Simulation summary

Compound  System  Theory  Remark  Result
α-cristobalite SiO₂(101) with a single-silanol density of 4.9 nm⁻²  reaction Al-O-H* + InMe3 → Al-O-InMe2* + CH4 (next cycle's ligand exchange; following O-H* + AlMe3 → O-AlMe2* + CH4 and then O-AlMe2* + H2O → O-AlMe(OH)* + CH4 and then O-AlMe(OH)* + H2O → O-Al(OH)2* + CH4; the grafted Al is bonded to one O and one OH of the surface), 1.63 nm² cell  r2SCAN+rVV10  the reference surface relaxed to a lower form; the starting fragment isn't quite the equation's  position of the slab's highest filled level on the vacuum scale following the reaction and release of any volatile product -6.82 eV; energy of the slab's lowest unoccupied state relative to the vacuum level after reaction and removal of any gas-phase product -1.06 eV; net change over the step in the simulation cell's out-of-plane dipole (positive outwards, initial surface to final surface, any gas-phase product removed) 0.60 e Å
H/Si(110) at a coverage of one H on every top-layer Si atom  etch step (*Si)SiH3 + *Si-H → *Si-*Si + SiH4(g) (SiH4 leaving, with a neighbour's H; once the site has reacted with 2 H2), 1.25 nm² cell  r2SCAN+rVV10  its k-points omit Γ, so the gap may be too wide  vacuum-referenced highest occupied eigenvalue of the slab prior to the step -5.33 eV; position of the slab's lowest empty level prior to reaction, with the vacuum level set to zero -3.22 eV
H/Ge(110) at a coverage of one H on every top-layer Ge atom  etch step (*Ge)(*GeH)2GeH + N2O(g) → (*GeH)2GeH-O-*Ge + N2(g) (N2O inserting O into the Ge-Ge back bond), 1.36 nm² cell  r2SCAN+rVV10  its k-points omit Γ, so the gap may be too wide  vacuum-referenced highest occupied eigenvalue of the slab prior to the step -4.97 eV; position of the slab's lowest empty level prior to reaction, with the vacuum level set to zero -2.84 eV; highest occupied eigenvalue of the reacted slab, referenced to the vacuum level, with no gas-phase products present -5.00 eV
β-Si₃N₄(0001) with respective NH₂ and NH surface densities of 6.0 and 6.0 nm⁻²  reaction N-H* + TiCp(NMe2)3 → N-Ti(C5H5)(NMe2)2* + HNMe2 (first ligand exchange), 1.50 nm² cell  r2SCAN+rVV10  -  position of the slab's highest filled level on the vacuum scale prior to the reaction step -4.24 eV; slab ε_LUMO referenced to the vacuum level (before reaction) -0.54 eV; change in the slab's outward dipole per supercell on going from the initial surface to the saddle point 0.19 e Å; q_Hirshfeld(reacting H) at the TS 0.05 e
Si₀.₅Ge₀.₅(100)-2×1 with one H saturating the dangling bond of each dimer atom  etch step (*Ge)2(*SiH)Ge• + CF4(g) → (*Ge)2(*SiH)GeF + CF3(g) (the dangling bond taking F from CF4), 1.22 nm² cell  r2SCAN+rVV10  its k-points omit Γ, so the gap may be too wide; one random arrangement of the alloy  vacuum-referenced highest occupied eigenvalue of the slab prior to the step -4.99 eV; position of the slab's lowest empty level prior to reaction, with the vacuum level set to zero -4.10 eV; highest occupied eigenvalue of the reacted slab, referenced to the vacuum level, with no gas-phase products present -5.38 eV
a-Al₂O₃ (7.2 F/nm²)  etch step *AlF + *O + HF(g) + HF(g) → *AlF-F + *O-H + HF(g) (HF splitting its H-F bond over AlF and O, with a second HF as the proton's relay), at a site with one Al that starts bonded to F at 1.78, O at 1.80, O at 1.88, O at 1.88 and O at 1.88 Å, 1.11 nm² cell  r2SCAN+rVV10  one patch of a glass that a learned potential made; one site of one small amorphous model; the surface is metastable, as it has a lower form  vacuum-referenced highest occupied eigenvalue of the slab prior to the step -8.38 eV; position of the slab's lowest empty level prior to reaction, with the vacuum level set to zero -3.91 eV; μ_⊥(TS) − μ_⊥(initial surface) per cell, positive toward the vacuum -0.04 e Å
4H-SiC(0001), with one H on each top Si atom  etch step (*C)SiH3 → *CH + SiH2(g) (SiH2 leaving; once the site has reacted with 2 H2), 0.98 nm² cell  r2SCAN+rVV10  on the hexagonally stacked one of this polytype's two terraces  vacuum-referenced highest occupied eigenvalue of the slab prior to the step -6.03 eV; position of the slab's lowest empty level prior to reaction, with the vacuum level set to zero -3.22 eV
amorphous InGaZnO4 with 6.9 OH per nm²  reaction O-H* + O-TiCl3* → (O)2TiCl2* + HCl (later ligand exchange; following O-H* + TiCl4 → O-TiCl3* + HCl; the grafted Ti is bonded to one O and one OH of the surface), 1.16 nm² cell  r2SCAN+rVV10  one patch of a glass that a learned potential made  position of the slab's highest filled level on the vacuum scale following the reaction and release of any volatile product -6.51 eV; energy of the slab's lowest unoccupied state relative to the vacuum level after reaction and removal of any gas-phase product -4.68 eV; net change over the step in the simulation cell's out-of-plane dipole (positive outwards, initial surface to final surface, any gas-phase product removed) 0.04 e Å
uncovered In₀.₅Ga₀.₅As (110) crystal face  etch step HF(g) → F (on 1 Ga) + H (on 1 As) (HF splitting its H-F bond, starting over Ga and As), 1.46 nm² cell  r2SCAN+rVV10  its k-points omit Γ, so the gap may be too wide; the alloy is an ordered stand-in  vacuum-referenced highest occupied eigenvalue of the slab prior to the step -5.39 eV; position of the slab's lowest empty level prior to reaction, with the vacuum level set to zero -3.75 eV